According to r²SCAN, tetragonal TaWIr6 (P4/mmm, tetragonal) has a volume per atom of 15 Å³/atom.